Computed values

Compound & Space group & Method & Result & lab value \\
\hline
ZrCaSb & P4/nmm & r²SCAN+rVV10 & stiffness coefficient c$_{11}$ 110 GPa; stiffness coefficient c$_{12}$ 61.6 GPa; stiffness coefficient c$_{13}$ 32.7 GPa; stiffness coefficient c$_{33}$ 123 GPa; stiffness coefficient c$_{44}$ 37.9 GPa; stiffness coefficient c$_{66}$ 55.7 GPa & - \\
Pu$_{2}$NpBa$_{3}$O$_{9}$ & P$\bar{3}$m1 & r²SCAN+U & Np spin moment magnitude (with SOC) 2.43 Bohr magnetons; Pu spin moment magnitude (with SOC) 3.36 Bohr magnetons & - \\
SrInMoF6 & P-31c & r²SCAN+U shifted to the HSE06 gap & direct optical absorption onset E$_{onset}$ at 1 μm⁻¹ 4.00 eV; calculated blueshift of the absorption onset from the bandgap 0.34 eV; direct optical absorption onset E$_{onset}$ at 10 μm⁻¹ 4.22 eV; direct absorption coefficient at 589 nm 0.00 per μm; η$_{max}$ of an ideal 0.5 μm thick solar cell (direct transitions only) 0.0 % & - \\
SrAl$_{4}$O$_{7}$ (strontium dialuminate) & C2/c & r²SCAN & slope of E$_{g}$ versus pressure 48.7 meV/GPa; calculated ∂E$_{g}$/∂(ln V) -5.52 eV; calculated derivative of the smallest direct gap with respect to ln V -5.52 eV; bulk modulus B 113 GPa & - \\
URbOSe$_{2}$ & P2$_{1}$/m & r²SCAN+rVV10 & U spin moment magnitude (with SOC) 0.76 Bohr magnetons & - \\
C$_{6}$H$_{38}$B$_{2}$MgN$_{18}$ & R$\bar{3}$ & r²SCAN+rVV10 shifted to the HSE06 gap & index of refraction at 589 nm for light polarized perpendicular to the c-axis 1.64; RI at 589 nm (along c) 1.66 & - \\
C$_{17}$H$_{15}$BrN$_{2}$O$_{2}$ & P$\bar{1}$ & r²SCAN+rVV10 & formation enthalpy -0.10 eV atom⁻¹ & - \\
VPu$_{3}$K$_{3}$S$_{8}$ & R$\bar{3}$m & r²SCAN+rVV10 & cell volume per atom 26.7 A^3/atom & - \\
Hg$_{2}$CaRb$_{2}$Se$_{4}$ & C2/m & r²SCAN+rVV10 & electron effective mass m$_{e}$* along the b direction 0.18 mₑ; electron eff. mass (2° off the (100) normal) 0.25 mₑ; electron effective mass in a direction tilted 2 degrees from the c axis 0.32 mₑ & - \\
VO(SeO$_{3}$) (vanadyl selenite) & P2$_{1}$/c & r²SCAN+U & bulk modulus 61 GPa & - \\
Ni$_{2}$CoSc$_{3}$ & P4/mmm & r²SCAN & bulk modulus 110 GPa & - \\
GaInLa$_{2}$O$_{6}$ & P2$_{1}$/c & r²SCAN & cell volume per atom 13.0 A^3/atom & - \\
AuLi$_{10}$N$_{3}$ & P$\bar{6}$m2 & r²SCAN shifted to the HSE06 gap & index of refraction at 589 nm for light polarized perpendicular to the c-axis 3.20; RI at 589 nm (along c) 2.66 & - \\
CrLi$_{6}$H$_{8}$ & Fm$\bar{3}$m & r²SCAN & unscreened plasma frequency 1.55 eV; v$_{F}$,rms 2.88 ×10⁵ m/s; ρ$_{0λ}$ product 62.8 ×10⁻¹⁶ Ω m²; spin polarization of the current 100 % & - \\
HfNCl & R-3m & r²SCAN+rVV10 & Hf 5d PDOS per atom integrated over occupied states 2.0; centroid of the occupied Hf 5d PDOS (E$_{VBM}$ = 0) -3.38 eV; N 2p PDOS per atom integrated over occupied states 4.2; centroid of the occupied N 2p PDOS (E$_{VBM}$ = 0) -2.59 eV; Cl 3p PDOS per atom integrated over occupied states 5.4; centroid of the occupied Cl 3p PDOS (E$_{VBM}$ = 0) -3.11 eV & - \\
Sr11P10 & Immm & HSE & calculated energy gap 0.80 eV & - \\
Pa$_{2}$SeBr$_{8}$ & C2/m & r²SCAN+rVV10 & ⟨V$_{Bader}$⟩(Pa) 19.0 Å3; ⟨V$_{Bader}$⟩(Se) 36.0 Å3; ⟨V$_{Bader}$⟩(Br) 37.7 Å3 & - \\
NiTaB$_{2}$ & Pnma & r²SCAN & shear modulus of elasticity 197 GPa; elastic modulus (E) 486 GPa; ν 0.23; crystal density 11.5 g/cm^3; bulk modulus B 302 GPa; Ranganathan–Ostoja-Starzewski anisotropy index 0.13 & NiTaB2 (phase not stated): density = 10.1 g/cm³ \\
K$_{3}$I$_{2}$Br & Immm & r²SCAN+rVV10 & distance between the nearest potassium and bromine atoms 3.30 angstrom; distance between the nearest potassium and iodine atoms 3.44 angstrom & - \\
AuCuSe$_{3}$S & P2$_{1}$/m & r²SCAN shifted to the HSE06 gap & index of refraction at 39° to the a-axis for a wavelength of 589 nm 3.40; refractive index (589 nm, 38° from c) 4.40; refractive index for 589 nm light polarised parallel to the b-axis 4.10 & - \\
ScTiGa6 & P4/mmm & r²SCAN & absorptive part ε$_{2}$ of the interband dielectric function averaged from 800 to 2500 nm 34 & - \\
AgTlB$_{2}$Br$_{8}$ & R$\bar{3}$ & r²SCAN+rVV10 & distance between the nearest boron and bromine atoms 2.01 angstrom; distance between the nearest silver and bromine atoms 2.87 angstrom; distance between the nearest thallium and bromine atoms 3.56 angstrom & - \\
Co$_{2}$Sr$_{2}$Ge$_{2}$C & C2/m & r²SCAN & Co quadrupolar coupling constant C$_{Q}$ (absolute value) 30.1 MHz; max. NQR freq. (Co) 6.26 MHz; electric field gradient (EFG) V$_{zz}$ at germanium nuclei 9.14 ×10²¹ V/m²; quadrupole asymmetry parameter for germanium 0.57; Ge quadrupolar coupling constant C$_{Q}$ (absolute value) 43.3 MHz; max. NQR freq. (Ge) 7.02 MHz & - \\
CsC$_{2}$N$_{2}$I$_{3}$ & Pmmn & r²SCAN+rVV10 & bulk modulus 11 GPa & - \\